DFT results

[PBEsol ΔSCF on r²SCAN+rVV10 geometries] am-HfO2 with a surface OH concentration of 6.7 per nm², C atom (bonded to 2 H and 2 C; one of 2 alike) of intact adsorbed trimethyl(pyrrolidino)silane, coverage 0.84 per nm² (remark: its lab check passed, but had no case like this; one small patch, and a learned potential made the glass): C 1s XPS peak position on a binding-energy scale zeroed at the adsorbate-free surface's vacuum level and calibrated with one measured line = 289.50 eV
[PBEsol ΔSCF on r²SCAN+rVV10 geometries] gaseous tetramethoxozirconium (Zr(OMe)4), C atom (bonded to 3 H and O; one of 4 alike), isolated molecule (remark: its lab check passed, but lacked some of these elements): C 1s binding energy (referenced to the vacuum level, calibrated to one measured line) = 291.86 eV, ΔEB(C 1s) relative to C bound to 4 H in CH4(g) = 1.02 eV
[PBEsol ΔSCF on r²SCAN+rVV10 geometries] Al2O3(0001) (α phase, clean surface), C atom (bonded to 3 H and Si; one of 3 alike) of intact adsorbed SiMe3(NMe2), coverage 0.73 per nm² (remark: its lab check passed, but had no case like this): C 1s XPS peak position on a binding-energy scale zeroed at the adsorbate-free surface's vacuum level and calibrated with one measured line = 289.45 eV
[HSE06 ΔSCF on r²SCAN+rVV10 geometries] clean (10-10) surface of AlN, C atom (bonded to 3 H and In, and to Al of the surface; one of 2 alike) of intact adsorbed InMe3, coverage 1.08 per nm² (remark: its lab check passed, but had no case like this; partly dissociated, with a bond stretched by over 18%; at best metastable, as a reacted form is lower): C 1s XPS peak position on a binding-energy scale zeroed at the adsorbate-free surface's vacuum level and calibrated with one measured line = 288.64 eV
[RPBE ΔSCF on r²SCAN+rVV10 geometries] gaseous pentamethoxotantalum (Ta(OMe)5), C atom (bonded to 3 H and O; one of 5 alike), isolated molecule (remark: its lab check passed, but lacked some of these elements): C 1s binding energy (referenced to the vacuum level, calibrated to one measured line) = 291.69 eV, ΔEB(C 1s) relative to C bound to 4 H in CH4(g) = 0.85 eV
[HSE06 ΔSCF on r²SCAN+rVV10 geometries] amorphous SiO2 with 4.1 OH per nm², C atom (in a molecule with no bond to the surface; bonded to 3 H and Hf; C-Hf 2.27 Å) of intact adsorbed HfCp2Me2, coverage 0.69 per nm² (remark: its lab check passed, but had no case like this; one small patch, and a learned potential made the glass; the surface is metastable, as it has a lower form): C 1s XPS peak position on a binding-energy scale zeroed at the adsorbate-free surface's vacuum level and calibrated with one measured line = 288.61 eV
[RPBE ΔSCF on r²SCAN+rVV10 geometries] Mo(110) slab with a p(2×1) array of O adatoms in threefold-coordinated hollows (½ monolayer), C atom (bonded to 3 H and N; one of 3 alike) of intact adsorbed NMe3, coverage 0.89 per nm² (remark: its lab check passed, but had no case like this): C 1s BE (vs. EF, one-point calibration to experiment) = 285.52 eV
[PBEsol ΔSCF on r²SCAN+rVV10 geometries] gaseous N,N'-diisopropyl-N'',N''-dimethylguanidine (Hguan), C atom (bonded to 3 H and C; C-C 1.52 Å; one of 2 alike), isolated molecule: C 1s binding energy (referenced to the vacuum level, calibrated to one measured line) = 289.92 eV, ΔEB(C 1s) relative to C bound to 4 H in CH4(g) = -0.92 eV
[r²SCAN ΔSCF on r²SCAN+rVV10 geometries] clean (110) surface of RuAl, C atom (bonded to 2 C and N) of intact adsorbed aniline, coverage 1.00 per nm² (remark: its lab check passed, but had no case like this): C 1s BE (vs. EF, one-point calibration to experiment) = 285.33 eV
[PBEsol ΔSCF on r²SCAN+rVV10 geometries] bare Co(0001) surface, C atom (in C4H10Ga; bonded to 2 H, C and Ga; one of 2 alike) of reacted GaEt3 (split into C4H10Ga (on Co) and C2H5 (on Co)), coverage 1.19 per nm² (remark: its lab check passed, but had no case like this; other products may be lower): C 1s BE (vs. EF, one-point calibration to experiment) = 283.28 eV
[PBEsol ΔSCF on r²SCAN+rVV10 geometries] clean (110) surface of GaAs, C atom (bonded to 3 H and C) of intact adsorbed acetic acid, coverage 0.74 per nm² (remark: its lab check passed, but had no case like this): C 1s XPS peak position on a binding-energy scale zeroed at the adsorbate-free surface's vacuum level and calibrated with one measured line = 290.74 eV
[r²SCAN ΔSCF on r²SCAN+rVV10 geometries] gaseous propane (C3H8), C atom (bonded to 3 H and C; one of 2 alike), isolated molecule: C 1s binding energy (referenced to the vacuum level, calibrated to one measured line) = 290.53 eV, ΔEB(C 1s) relative to C bound to 4 H in CH4(g) = -0.31 eV, C 1s binding-energy shift excluding final-state relaxation, relative to C coordinated to 4 H in gaseous CH4 = 0.15 eV, final-state contribution to the C 1s core-level shift relative to C bonded to 4 H in gas-phase CH4 = -0.46 eV
[RPBE ΔSCF on r²SCAN+rVV10 geometries] bare Ru(0001) surface, C atom (in C4CrO4; bonded to O and Cr, and to Ru of the surface) of reacted Cr(CO)6 (split into C4CrO4 (on Ru) and 2 × CO (on Ru)), coverage 0.99 per nm² (remark: its lab check passed, but had no case like this; other products may be lower): C 1s BE (vs. EF, one-point calibration to experiment) = 284.99 eV
[r²SCAN ΔSCF on r²SCAN+rVV10 geometries] clean (100) surface of MgO, C atom (bonded to 3 H and Ga; one of 3 alike) of intact adsorbed GaMe3, coverage 0.71 per nm² (remark: its lab check passed, but had no case like this): C 1s XPS peak position on a binding-energy scale zeroed at the adsorbate-free surface's vacuum level and calibrated with one measured line = 288.08 eV
[PBEsol ΔSCF on r²SCAN+rVV10 geometries] bare W(110), C atom (in C8H22MoN4; bonded to 2 H and N, and to W of the surface) of reacted Mo(NMe2)4 (split into C8H22MoN4 (on W) and 2 × H (on W)), coverage 0.88 per nm² (remark: its lab check passed, but had no case like this; other products may be lower): C 1s BE (vs. EF, one-point calibration to experiment) = 283.90 eV
[r²SCAN ΔSCF on r²SCAN+rVV10 geometries] pristine surface of amorphous InGaZnO4, C atom (in C5HF6O2; bonded to O and 2 C; one of 2 alike) of reacted hexafluoroacetylacetone (enol) (split into C5HF6O2 (on In and Zn) and H (on O)), coverage 0.86 per nm² (remark: its lab check passed, but had no case like this; one small patch, and a learned potential made the glass; other products may be lower; less sure, as electrons probably drifted into a level that the hole pulls down): C 1s XPS peak position on a binding-energy scale zeroed at the adsorbate-free surface's vacuum level and calibrated with one measured line = 293.40 eV
[PBEsol ΔSCF on r²SCAN+rVV10 geometries] fluorine-passivated Si(100)-2×1 surface with a single F on every dimer atom, C atom (bonded to H and 2 C; one of 3 alike) of intact adsorbed pyridine, coverage 0.85 per nm² (remark: at best metastable, as a reacted form is lower; less sure, as electrons probably drifted into a level that the hole pulls down): C 1s XPS peak position on a binding-energy scale zeroed at the adsorbate-free surface's vacuum level and calibrated with one measured line = 291.67 eV
[HSE06 ΔSCF on r²SCAN+rVV10 geometries] C-face 4H-SiC(000-1) with 1 ML of H in on-top sites, surface C atom (bonded to H and 3 Si; level with the surface's top heavy atom; one of 12 alike): C 1s binding energy (referenced to the vacuum level, calibrated to one measured line) = 286.56 eV, EB(C 1s) − EB(substrate C 1s) = 0.59 eV
[PBEsol ΔSCF on r²SCAN+rVV10 geometries] gaseous methanesulfonic acid (MeSO3H), C atom (bonded to 3 H and S), isolated molecule: C 1s binding energy (referenced to the vacuum level, calibrated to one measured line) = 292.10 eV, ΔEB(C 1s) relative to C bound to 4 H in CH4(g) = 1.26 eV
[PBEsol ΔSCF on r²SCAN+rVV10 geometries] bare β-Si3N4(0001), C atom (in C3H8Si; bonded to 3 H and Si; one of 2 alike) of reacted SiMe3Cl (split into C3H8Si (on N and Si), H (on N) and Cl (on Si)), coverage 0.67 per nm² (remark: its lab check passed, but had no case like this; the surface is metastable, as it has a lower form; other products may be lower): C 1s XPS peak position on a binding-energy scale zeroed at the adsorbate-free surface's vacuum level and calibrated with one measured line = 289.48 eV
[r²SCAN ΔSCF on r²SCAN+rVV10 geometries] clean CoSi2(111) with the surface stacking sequence Si/Co/Si, C atom (bonded to O and 2 C, and to Co of the surface) of intact adsorbed hexafluoroacetylacetone (enol), coverage 0.91 per nm² (remark: its lab check passed, but had no case like this): C 1s BE (vs. EF, one-point calibration to experiment) = 285.76 eV
[r²SCAN ΔSCF on r²SCAN+rVV10 geometries] gaseous tris(N,N'-diisopropylformamidinato)yttrium (Y(iPr-fmd)3), C atom (bonded to 3 H and C; one of 12 alike), isolated molecule (remark: its lab check passed, but lacked some of these elements): C 1s binding energy (referenced to the vacuum level, calibrated to one measured line) = 289.88 eV, ΔEB(C 1s) relative to C bound to 4 H in CH4(g) = -0.96 eV, C 1s binding-energy shift excluding final-state relaxation, relative to C coordinated to 4 H in gaseous CH4 = 0.05 eV, final-state contribution to the C 1s core-level shift relative to C bonded to 4 H in gas-phase CH4 = -1.01 eV
[RPBE ΔSCF on r²SCAN+rVV10 geometries] bare NiSi(010), in the setting Pnma, whose b is the shortest axis, C atom (bonded to 2 H, C and Al, and to Ni of the surface) of intact adsorbed AlEt3, coverage 0.89 per nm² (remark: its lab check passed, but had no case like this; the thin slab distorts; the surface is metastable, as it has a lower form; at best metastable, as a reacted form is lower): C 1s BE (vs. EF, one-point calibration to experiment) = 283.73 eV
[r²SCAN ΔSCF on r²SCAN+rVV10 geometries] bare Ir(111) surface, C atom (bonded to H and 2 C, and to 2 Ir of the surface) of intact adsorbed (1,3-cyclohexadiene)(methylcyclopentadienyl)iridium, coverage 0.98 per nm² (remark: its lab check passed, but had no case like this; partly dissociated, with a bond stretched by over 18%): C 1s BE (vs. EF, one-point calibration to experiment) = 284.74 eV
[RPBE ΔSCF on r²SCAN+rVV10 geometries] bare Cu(111) surface, C atom (bonded to 3 H and N; one of 2 alike) of intact adsorbed HNMe2, coverage 1.14 per nm² (remark: its lab check passed, but had no case like this): C 1s BE (vs. EF, one-point calibration to experiment) = 285.82 eV
[r²SCAN ΔSCF on r²SCAN+rVV10 geometries] hydroxylated m-ZrO2(-111) slab with 4.5 bridge-bonded OH per nm² of surface, C atom (in C4H10O3P; bonded to 2 H and 2 C; one of 2 alike) of reacted BuPO3H2 (split into C4H10O3P (on Zr) and H (on O)), coverage 0.75 per nm² (remark: its lab check passed, but had no case like this; other products may be lower): C 1s XPS peak position on a binding-energy scale zeroed at the adsorbate-free surface's vacuum level and calibrated with one measured line = 289.93 eV
[HSE06 ΔSCF on r²SCAN+rVV10 geometries] gaseous 1-methylcyclopentadiene (MeCpH), C atom (bonded to 3 C), isolated molecule: C 1s binding energy (referenced to the vacuum level, calibrated to one measured line) = 290.12 eV, ΔEB(C 1s) relative to C bound to 4 H in CH4(g) = -0.72 eV
[HSE06 ΔSCF on r²SCAN+rVV10 geometries] gaseous bis(1-dimethylamino-2-propoxo)nickel (Ni(dmap)2), C atom (bonded to H, O and 2 C; one of 2 alike), isolated molecule (remark: its lab check passed, but lacked some of these elements): C 1s binding energy (referenced to the vacuum level, calibrated to one measured line) = 291.05 eV, ΔEB(C 1s) relative to C bound to 4 H in CH4(g) = 0.21 eV
[r²SCAN ΔSCF on r²SCAN+rVV10 geometries] gaseous benzenethiol (PhSH), C atom (bonded to 2 C and S), isolated molecule: C 1s binding energy (referenced to the vacuum level, calibrated to one measured line) = 291.15 eV, ΔEB(C 1s) relative to C bound to 4 H in CH4(g) = 0.31 eV, C 1s binding-energy shift excluding final-state relaxation, relative to C coordinated to 4 H in gaseous CH4 = 1.92 eV, final-state contribution to the C 1s core-level shift relative to C bonded to 4 H in gas-phase CH4 = -1.61 eV
[r²SCAN ΔSCF on r²SCAN+rVV10 geometries] bare Rh(111) surface, C atom (bonded to 2 H and 2 C; C-C 1.51 to 1.52 Å) of intact adsorbed BuSH, coverage 1.01 per nm² (remark: its lab check passed, but had no case like this; at best metastable, as a reacted form is lower): C 1s BE (vs. EF, one-point calibration to experiment) = 284.76 eV
[HSE06 ΔSCF on r²SCAN+rVV10 geometries] gaseous trimethoxo(pentamethylcyclopentadienyl)titanium (Ti(C5Me5)(OMe)3), C atom (bonded to 3 H and C; one of 5 alike), isolated molecule: C 1s binding energy (referenced to the vacuum level, calibrated to one measured line) = 290.41 eV, ΔEB(C 1s) relative to C bound to 4 H in CH4(g) = -0.43 eV
[PBEsol ΔSCF on r²SCAN+rVV10 geometries] gaseous tetrakis(diethylamido)hafnium (Hf(NEt2)4), C atom (bonded to 3 H and C; one of 8 alike), isolated molecule (remark: its lab check passed, but lacked some of these elements): C 1s binding energy (referenced to the vacuum level, calibrated to one measured line) = 289.96 eV, ΔEB(C 1s) relative to C bound to 4 H in CH4(g) = -0.88 eV